First-principles data

gaseous TaF5(CO), name: carbonylpentafluorotantalum by ωB97M-V//ωB97X-D3(BJ) → F 2p contribution to the hole orbital after ionisation without geometry relaxation 100 %, RMS radius of the orbital vacated by vertical ionization 2.0 Å